First-principles data

1. O2BrF in Cc: DD-RSH-CAM calculated E_gap 7.10 eV
2. Hf2Pt2S3Se5 in P3m1: HSE06+D3 calculated direct gap Eg,dir 1.644 eV